First-principles data

HSEsol predicts that the (110) surface of Ba2Sr8Mg [C2/m] (18.2 Å film) has a work function of 2.40 eV.

PET-OMat-S (machine-learned potential) predicts that Y$_{2}$Se$_{3}$ [R$\bar{3}$c, no. 167] has a ΔH$_{f}$ of -1.88 eV per atom.

GGA-PBEsol gives Se-site I in Cu$_{3}$SbSe$_{4}$ [P$\bar{4}$3m, no. 215] (1 in every 16 substituted) a DOS within ~0.4 eV of E$_{F}$ of 0.442 states/eV per atom.

r²SCAN predicts that Hf2Ni3Cu4 [C2/m] has a cell volume per atom of 13.0 Å³ per atom.

GGA-PBEsol predicts that a (10$\bar{1}$1)-oriented film of ZrB$_{2}$ (~13 Å thick, outermost Zr replaced by Hf) has a work function of 4.39 eV.

LDA predicts that iron at the tellurium position in Pt3TeSSe4 [P3m1, No. 156] (1 in 4) has a DOS within ~0.4 eV of E$_{F}$ of 0.374 states/eV per atom, a spin polarization around the Fermi energy of -16.74 %, a total spin magnetic moment of the cell of 3.041 Bohr magnetons and a maximum local spin moment of 2.954 Bohr magnetons.

HSE gives an AgAu$_{2}$(100) slab [Cmcm, no. 63] (6.1 Å thick layer) (remark: doubtful) a DOS within ~0.2 eV of E$_{F}$ of 0.260 states/eV per atom.

r²SCAN predicts that a Cu$_{5}$Ag(110) slab [Amm2, no. 38] (6.7 Å thick layer) has a work function of 4.30 eV.

GGA-PBEsol predicts that a nanosheet of Sb$_{2}$STe$_{2}$ (remark: doubtful) has an ionization potential of 5.22 eV.

PET-OMat-S (machine-learned potential) predicts that a neutral Ta-on-Nb antisite in NbTaC$_{2}$ [R$\bar{3}$m, no. 166] (32-site supercell, all Δμ = 0 relative to the elemental phases) has a formation enthalpy of -0.25 eV.

HSE predicts that a Cu$_{2}$GeS$_{3}$(110) slab [Cmc2$_{1}$, no. 36] (11.1 Å thick layer) has a CBM depth below vacuum of 3.91 eV.

r2SCAN+SOC gives Sn$_{4}$PtIrSr$_{2}$ [Amm2, no. 38] a DOS within ~0.4 eV of E$_{F}$ of 0.378 states/eV per atom.

GGA-PBEsol gives the (010) surface of La6CuSe5 [C2/m] (12.7 Å film) a work function of 2.72 eV.

HSE gives a CuLi$_{4}$NCl$_{2}$(100) slab [Immm, no. 71] (7.2 Å thick layer) an ionization potential of 4.04 eV.

OFR2 gives a neutral Mn-on-Fe antisite in Sr2MnFeO6 [P4/mmm] (40-atom cell, from the pure elements) (remark: doubtful: it includes the strain energy of another functional's geometry) a formation enthalpy of -1.41 eV.

HLE17 gives O-site N (site 1 of 8) in Al$_{10}$MgO$_{16}$ [R3m, no. 160] (1 in every 16 substituted) a theoretical largest eigenvalue gap in the neighborhood of the Fermi level of 3.841 eV and a theoretical energy of the lowest unoccupied state relative to the highest occupied state of 1.301 eV.